First-principles data

| crystal | symmetry | case | method | result |
|---|---|---|---|---|
| zinc aluminum selenide | Fd-3m | - | MACE-MPA-0+D3(BJ) (machine-learned potential) | ΔEf -0.85 eV per atom |
| CuPd6Fe2 | Fmmm | (001) facet, 11.6-Å-thick slab | DFT (r2SCAN) | total magnetic moment per atom 0.99 μ_B/atom |